## Ba4Te3 [R-3m]
r²SCAN+rVV10 results
net magnetic moment μ: 0.0 μ_B/atom

## CuHgZnAlTe4 [I-4]
r²SCAN+rVV10 results
net magnetic moment μ: 0.0 μ_B/atom